Calculated properties

Crystal; System; Functional; Remark; In 1s XPS binding energy shift (initial-state approximation) referenced to the mean of all In sites in the defect-free film [eV]; Initial-state chemical shift of the In 1s XPS binding energy from the same atom's defect-free value [eV]
low-density amorphous InGaZnO₄ (4.75 g/cm³); "In atom (bonded to 6 O; 2.72 Å from the defect) at interstitial H (charge +1; as a hydroxyl; nearest metals Ga at 2.3 Å, Ga at 2.6 Å, In at 2.7 Å, Ga at 2.9 Å and Ga at 3.1 Å)"; r2SCAN; "not checked against measurements; a learned potential made the glass; includes a lasting rearrangement of the glass; without the cell's charged background, about 0.2 eV higher per unit of positive charge; with the core hole its sign may differ"; 0.07; 0.34